Simulation summary

ZrHg3 (space group Pm-3m, cubic) by PBE (remark: doubtful) => DOS near E_F (about ±0.4 eV) 0.710 states/eV per atom
SnGeSeTe (space group R3m), (11-20) surface, 6.3 Å film by HSE03 => IP 4.65 eV